formula; symmetry; method; remark; formation energy [eV per atom]
Pb4Sn2S3Se3; Cm, no. 8; r²SCAN+SOC; doubtful: it includes the strain energy of another functional's geometry; -0.51
Cu4Si2Te5Se; P1; PET-OMAD-S (machine-learned potential); -; -0.05
Nb4B2SnGe; P-6m2, no. 187; BEEF-vdW; doubtful: it includes the strain energy of another functional's geometry; -0.47
CuIn3; P21/m, no. 11; r²SCAN; -; 0.02
RuFeRhGa; F-43m, no. 216; PBEsol; -; -0.27
MgAg2SiTe3S; Cm, no. 8; r²SCAN+D4; doubtful: it includes the strain energy of another functional's geometry; -0.42
Pd8AuIn2; Immm; HSE06; doubtful: it includes the strain energy of another functional's geometry; -0.43
Hf4AuSnN2; P-6m2, no. 187; PBEsol; -; -1.17
SnGe2Si2; P1, no. 1; r²SCAN; -; 0.08
YZnAsO; R-3m, no. 166; PBEsol; -; -1.85
ScRhGe; P-62m, no. 189; HSE06; -; -1.18
Sc2CoSi2; C2/m, no. 12; HSE06; doubtful: it includes the strain energy of another functional's geometry; -0.78
Ga3PAsSb; Cmc21, no. 36; HSE06; -; -0.37
ThOsSi3; I4mm, no. 107; MS-PBEl; doubtful: it includes the strain energy of another functional's geometry; -0.58
Cu3AgZn2Si2S8; P1, no. 1; PET-OMat-S+D3(BJ) (machine-learned potential); -; -0.60
ZrTeSe4; C2/m; TM; doubtful: it includes the strain energy of another functional's geometry; -0.70
Zr2Fe3Si; P63/mmc, no. 194; HSE06; doubtful: it includes the strain energy of another functional's geometry; -0.37
Pb4Sn2Mg2Te7S; P1, no. 1; r²SCAN; -; -0.58
TiTaW4; Cmmm; r²SCAN+SOC; doubtful: it includes the strain energy of another functional's geometry; -0.07
Ir3PtB8; Fmm2; r²SCAN; -; -0.03
Pd2Cu2InSn; I4mm, no. 107; PBEsol; -; -0.27
Co4Ni; Immm, no. 71; PET-OMat-S (machine-learned potential); -; 0.01
PoSe3; Im-3m, no. 229; RPA@r²SCAN; -; 0.20
Sr3Ca3SnSi2; P-62c, no. 190; rSCAN; doubtful: it includes the strain energy of another functional's geometry; -0.57